Calculations on tetragonal Ag2AuTlTiSe4 (#111) with TPSS yield a formation energy of -0.42 eV/atom.

With PET-OMAD-S+D3(BJ) (machine-learned potential), we obtain for trigonal TiSn2S3Se3 (#156) an elastic constant C44 of 17.02 GPa and a Poisson's ratio (Hill average) of 0.255.